With PBEsol, we obtain for CsKZnS2O6 (R3m) an energy of mixing from Cs2ZnS2O6 and K2ZnS2O6 in the R-3m structure of 8.250 meV/atom. Calculations on neutral antisite arsenic on the aluminum sublattice (next to 4 As) in Al3PAs2 (I-4m2) (54-atom supercell, elemental reference states) with PBE (remark: doubtful: it includes the strain energy of another functional's geometry) yield a formation energy of 2.39 eV. Calculations on aluminum incorporated on the silicon sublattice in GeSiO4 (Cmmm) (1 in every 8 substituted) with PET-MAD-S 1.6 (machine-learned potential) yield a substitution energy of 0.58 eV. Calculations on a (001)-oriented PdNiGe surface (P4/nmm) (12.4 Å thick film) with PBE yield a surface energy of 1.05 J/m².